When a substitutional P impurity at the O site (site 2 of 4) in orthorhombic scandium tantalate (Pmn2_1) (1-in-16 replacement) is calculated with LDA, the net spin magnetization integrated over the cell is 1 Bohr magnetons and the largest local spin magnetic moment μ_spin is 0.721 Bohr magnetons.
When a substitutional Se impurity at the P site (site 2 of 2) in tetragonal AuSr8P5 (I-4) (1-in-10 replacement) is calculated with PBEsol, the net spin magnetization integrated over the cell is 1 Bohr magnetons and the largest local spin magnetic moment μ_spin is 0.080 Bohr magnetons.
When a substitutional Hf impurity at the vanadium site in α-zinc orthovanadate (1-in-4 replacement) is calculated with TM (remark: doubtful: the moment doesn't fit the electron count, so bands are partly filled on this k-mesh), the net spin magnetization integrated over the cell is 0.508 Bohr magnetons and the largest local spin magnetic moment μ_spin is 0.070 Bohr magnetons.
When Mo substituting for Zn in ZnGa2O4 (I41/amd) (1 in 4) is calculated with mTASK, the net spin magnetization integrated over the cell is 3.958 Bohr magnetons and the largest local spin magnetic moment μ_spin is 3.228 Bohr magnetons.
When As substituting for S (next to 4 Bi) in SrBi2S4 (Cmcm) (12.5% As) is calculated with PBEsol+SOC, the net spin magnetization integrated over the cell is 0.946 Bohr magnetons, the largest local spin magnetic moment μ_spin is 0.314 Bohr magnetons and the maximum absolute local orbital moment is 0.011 Bohr magnetons.
When a neutral Mg vacancy in Na2MgC2O6 (R-3) (44-atom cell) is calculated with r2SCAN, the net spin magnetization integrated over the cell is 2 Bohr magnetons and the largest local spin magnetic moment μ_spin is 0.134 Bohr magnetons.
We ran HSE06 on a neutral vacant P site (site 4 of 5) in orthorhombic GaIn5P5Sb (Pmm2) (24-atom supercell) (remark: doubtful) and found that its net spin magnetization integrated over the cell is 0.250 Bohr magnetons and its largest local spin magnetic moment μ_spin is 0.040 Bohr magnetons.
We ran BEEF-vdW on neutral antisite Mg on the Ga sublattice in monoclinic AlGaMgO4 (Cm) (28-atom supercell) and found that its net spin magnetization integrated over the cell is 0.999 Bohr magnetons and its largest local spin magnetic moment μ_spin is 0.218 Bohr magnetons.
We ran r2SCAN on I substituting for S (site 2 of 3) in NaScP2S6 (Fdd2) (1 in 24) and found that its net spin magnetization integrated over the cell is 1 Bohr magnetons and its largest local spin magnetic moment μ_spin is 0.220 Bohr magnetons.
When a substitutional As impurity at the O site in double perovskite strontium aluminum tantalate (1-in-24 replacement) is calculated with r2SCAN, the net spin magnetization integrated over the cell is 1.001 Bohr magnetons and the largest local spin magnetic moment μ_spin is 0.338 Bohr magnetons.
When a substitutional As impurity at the S site in tetragonal Mn2GeS4 (I4_1/amd) (1-in-16 replacement) is calculated with HSE06, the net spin magnetization integrated over the cell is 32.41 Bohr magnetons and the largest local spin magnetic moment μ_spin is 3.965 Bohr magnetons.
We ran BEEF-vdW on a substitutional P impurity at the O site (site 3 of 3) in monoclinic strontium tellurite (P2_1/c) (1-in-24 replacement) and found that its net spin magnetization integrated over the cell is 1 Bohr magnetons and its largest local spin magnetic moment μ_spin is 0.265 Bohr magnetons.
We ran r2SCAN on Ni substituting for Zn (site 2 of 2) in CdZn3O4 (Pmm2) (1 in 12) and found that its net spin magnetization integrated over the cell is 2.031 Bohr magnetons and its largest local spin magnetic moment μ_spin is 1.636 Bohr magnetons.
When a substitutional Mg impurity at the Cu site in rhombohedral NbCu3S3Se (R3m) (1-in-12 replacement) is calculated with WC, the net spin magnetization integrated over the cell is 0.993 Bohr magnetons and the largest local spin magnetic moment μ_spin is 0.271 Bohr magnetons.
We ran Hartree-Fock on Zn substituting for Si (site 1 of 8) in 24R-SiC (R3m) (4.17% Zn) and found that its net spin magnetization integrated over the cell is 2 Bohr magnetons and its largest local spin magnetic moment μ_spin is 0.427 Bohr magnetons.
We ran PBEsol on a neutral vacant O site (site 3 of 3) in monoclinic IrSr3O6 (P2_1/c) (40-atom supercell) (remark: not the ground state) and found that its net spin magnetization integrated over the cell is 10 Bohr magnetons and its largest local spin magnetic moment μ_spin is 1.230 Bohr magnetons.
When a substitutional vanadium impurity at the Te site in a sheet of Ti2TeSe6 (1-in-5 replacement) is calculated with HSE06, the net spin magnetization integrated over the cell is 1 Bohr magnetons and the largest local spin magnetic moment μ_spin is 1.321 Bohr magnetons.
When a substitutional vanadium impurity at the Cr site in monoclinic CrPO5 (Cc) (1-in-4 replacement) is calculated with WC, the net spin magnetization integrated over the cell is 3 Bohr magnetons and the largest local spin magnetic moment μ_spin is 0.959 Bohr magnetons.
We ran SCAN+rVV10 on a substitutional Ba impurity at the Ca site in rhombohedral Ni2CaP2O8 (R-3) (1-in-4 replacement) and found that its net spin magnetization integrated over the cell is 0.000 Bohr magnetons and its largest local spin magnetic moment μ_spin is 1.702 Bohr magnetons.
When Se substituting for Cl in ThTlTe2Cl (P-1) (1 in 6) is calculated with r²SCAN+rVV10 (remark: doubtful: the moment doesn't fit the electron count, so bands are partly filled on this k-mesh), the net spin magnetization integrated over the cell is 0.694 Bohr magnetons and the largest local spin magnetic moment μ_spin is 0.221 Bohr magnetons.
We ran HLE16 on a neutral Zr vacancy in ZrS2I2 (C2/m) (30-atom cell) and found that its net spin magnetization integrated over the cell is 2 Bohr magnetons and its largest local spin magnetic moment μ_spin is 0.360 Bohr magnetons.
When a substitutional Sn impurity at the P site (site 1 of 2) in orthorhombic zinc diphosphide (Pna2_1) (1-in-16 replacement) is calculated with r2SCAN (remark: doubtful), the net spin magnetization integrated over the cell is 0.111 Bohr magnetons and the largest local spin magnetic moment μ_spin is 0.018 Bohr magnetons.
We ran GAM on neutral antisite Nb on the La sublattice in monoclinic NbLaBa2O6 (P2_1/c) (40-atom supercell) (remark: doubtful: the moment doesn't fit the electron count, so bands are partly filled on this k-mesh) and found that its net spin magnetization integrated over the cell is 0.889 Bohr magnetons and its largest local spin magnetic moment μ_spin is 0.565 Bohr magnetons.
We ran LDA+U on a substitutional Hf impurity at the U site in hexagonal uranium(V,VI) oxide (16.7% Hf doping) and found that its net spin magnetization integrated over the cell is 2 Bohr magnetons and its largest local spin magnetic moment μ_spin is 0.819 Bohr magnetons.